DFT results

TaW2 [P-3m1], (01-12)-oriented surface | r2SCAN meta-GGA | γ_surf: 3.48 J/m²
Ca7Ta16TeO48 [Cm], (20-1) surface | r2SCAN meta-GGA (remark: perhaps lowered by a distortion) | γ_surf: 1.12 J/m²
Na2Mo3Se4 [P-1], (001)-oriented surface | r2SCAN meta-GGA | γ_surf: 0.36 J/m²
Bi2Si2O7 [C2/m], (110)-oriented surface | r2SCAN meta-GGA | γ_surf: 0.63 J/m²